Ba3MgTa2O9 (P-3m1, no. 164)
functional: MS2
remark: doubtful
orientationally averaged effective hole mass (harmonic average): 1.291 m_0

C20H8I2Mn2O8S2 (P-1, no. 2)
functional: LDA+U
remark: doubtful
orientationally averaged effective hole mass (harmonic average): 3.621 m_0

CaHfN2 (I41/amd, no. 141)
functional: r²SCAN
orientationally averaged effective hole mass (harmonic average): 0.588 m_0

Cs2Sr2PAs (P4mm, no. 99)
functional: rMS-RPBEl
orientationally averaged effective hole mass (harmonic average): 1.038 m_0

CsNa2Cl3 (P-3m1, no. 164)
functional: GGA-PBEsol
orientationally averaged effective hole mass (harmonic average): 1.253 m_0
Hill shear modulus: 10.96 GPa
modulus of elasticity (Hill average): 27.97 GPa
single-crystal elastic constant C11: 31.25 GPa
single-crystal elastic constant C12: 12.80 GPa

6H-SiC
functional: LDA
orientationally averaged effective hole mass (harmonic average): 0.638 m_0
median optical transition energy: 7.315 eV
observed: hole mass 1 m_e (6H, p-type, Hall measurements)

In3AlGa2P3Sb3 (P31c, no. 159)
functional: r²SCAN
orientationally averaged effective hole mass (harmonic average): 0.145 m_0
relative energy vs. the P31m ordering with 67% heteroatomic pairs: -0.021 meV atom⁻¹

C10H4N2S2 (P-1, no. 2), at 4 GPa
functional: LDA
orientationally averaged effective hole mass (harmonic average): 1.176 m_0

gamma-SeO2 (Pmc21, no. 26), (001) in-plane biaxial strain of -3%
functional: rev-vdW-DF2
remark: doubtful
orientationally averaged effective hole mass (harmonic average): 1.889 m_0

LaYO3 (Imma, no. 74)
functional: HLE16
remark: doubtful
orientationally averaged effective hole mass (harmonic average): 1.577 m_0

C9Fe3O9Te2 (P-1, no. 2)
functional: r2SCAN+rVV10+SOC
remark: doubtful
orientationally averaged effective hole mass (harmonic average): 4.678 m_0

SNF3 (Pnma, no. 62)
functional: r2SCAN+D3(BJ)
orientationally averaged effective hole mass (harmonic average): 2.902 m_0